DFT results

Crystal  Symmetry  Theory  Range-separation parameter μ [Å⁻¹]
tetragonal Mg2SnS4  I-42m  a fit to the RPA's screening (on r²SCAN's bands)  1.18
orthorhombic Ag2GeS3  Cmc21  a fit to the RPA's screening (on r²SCAN's bands)  1.25
tetragonal Ba3Si4H2  P42/mnm  a fit to the RPA's screening (on r²SCAN's bands)  1.16
BeAl2S4  Pnma  a fit to the RPA's screening (on r²SCAN's bands)  1.27
BiTeCl  P63mc  a fit to the RPA's screening (on r²SCAN's bands)  1.15
cubic NaTl2InF6  Fm-3m  a fit to the RPA's screening (on r²SCAN's bands)  1.30
rhombohedral InSnBr3  R3c  a fit to the RPA's screening (on r²SCAN's bands)  1.13
orthorhombic Al3PSe3  C2221  a fit to the RPA's screening (on r²SCAN's bands)  1.19